First-principles data

crystal, space group, system, theory, electron affinity χ [eV]
Sr2Zr3O8, C2/m, "(110) surface, 16.9 Å film", r2SCAN+D3(BJ), 1.55
KIrS2, -, "(11-20) film, about 11 Å thick (on the ordered crystal's own axes), with Ag for the outermost K", DFT-PBEsol, 4.60